Simulation summary

Mo1 S4 W1 (P-6m2)
functional: r2SCAN+D3(BJ)
ΔE_f: -1.02 eV per atom

Nb1 Pt2 S1 Se5 (P3m1)
functional: PET-MAD-S 1.6 (machine-learned potential)
remark: doubtful: it includes the strain energy of another functional's geometry
ΔE_f: -0.61 eV per atom

Hg5 Se4 Te4 Zn3 (Cm), P1 atomic arrangement with 58% mixed pairs
functional: DFT (PBEsol)
ΔE_f: -0.27 eV per atom

Au1 Ni2 (P-3m1)
functional: PET-OMat-S (machine-learned potential)
ΔE_f: 0.17 eV per atom

Cu1 Sr1 (P6_3/mmc)
functional: LAK
remark: doubtful: it includes the strain energy of another functional's geometry
ΔE_f: -0.06 eV per atom

U2Pd2Sn (P4/mbm)
functional: DFT (PBEsol)
ΔE_f: -0.14 eV per atom

Cd1 O2 Sn1 (Pmn2_1)
functional: revTPSS
remark: doubtful: it includes the strain energy of another functional's geometry
ΔE_f: -1.06 eV per atom

Hf1 Li1 Nb1 O6 Sr1 (F-43m)
functional: WC
ΔE_f: -3.13 eV per atom

Hf6 O2 Ti1 Zr1 (P4/mmm)
functional: r2SCAN+D3(BJ)
ΔE_f: -1.12 eV per atom

Ga1 Li1 S2 (I-42d)
functional: r2SCAN meta-GGA
ΔE_f: -1.21 eV per atom

WTi2SiC4 (P3m1)
functional: PET-OMat-S (machine-learned potential)
ΔE_f: 0.04 eV per atom

KAlTe2 (P42/m)
functional: r2SCAN meta-GGA
ΔE_f: -0.90 eV per atom

Na1 Nb1 Te2 (P-6m2)
functional: r2SCAN meta-GGA
ΔE_f: -0.75 eV per atom

Ca2 O8 Sc1 Y3 (Cm)
functional: r2SCAN meta-GGA
ΔE_f: -3.67 eV per atom

Tl5AuO2Se (P4/mmm)
functional: MACE-MPA-0 (machine-learned potential)
ΔE_f: -0.37 eV per atom

P4 Sr1 Zn5 (P-3m1)
functional: MACE-MPA-0 (machine-learned potential)
ΔE_f: -0.37 eV per atom